VSi2 (P6222, no. 180), C bound to the Si vacancy, C adjacent to 5 Si and 5 V by r²SCAN (remark: not checked against measurements) -> binding energy of interstitial C to the vacancy (positive if they attract, without zero-point energy) 1.74 eV, binding energy of interstitial C to the vacancy (positive if they attract, with zero-point energy) 1.80 eV
PtAl2 (Fm-3m), C trapped at a vacancy of Pt, C next to 8 Al by PBEsol on rescaled r2SCAN geometries (remark: not checked against measurements; the lowest interstitial has a host atom off its site, which may take a high barrier to reach; in the undisturbed crystal it would dissolve less, bind to vacancies more strongly and perhaps move faster) -> binding energy of interstitial C to the vacancy (positive if they attract, without zero-point energy) 1.99 eV, binding energy of interstitial C to the vacancy (positive if they attract, with zero-point energy from r2SCAN) 2.02 eV